At the rev-vdW-DF2 level, CHC(O)CHC(ads) → CCHCO(ads) + CH(ads) on Mo(110) (remark: this method missed its lab check) shows an ETS − EIS, with the adsorbed reactant as initial state of 0.64 eV. At the rev-vdW-DF2 level, RuO₂* → RuO* + O* on Ru(0001) precovered with 3.9 O/nm² (surface cell area 1.02 nm²) (remark: this method missed its lab check on clean surfaces' barriers; the layer rearranges into a higher form than its reference, and a lower one may exist) shows an ETS − EIS, with the adsorbed reactant as initial state of 0.51 eV and a reverse activation barrier from the separately adsorbed products of 0.32 eV. According to r2SCAN+rVV10//rev-vdW-DF2, B–C bond cleavage (BC* → B* + C*) on the (111) face of Rh (remark: the same calculation in rev-vdW-DF2 missed its lab check; the slab's lower magnetic state isn't used) has an ETS − EIS, with the adsorbed reactant as initial state of 0.82 eV.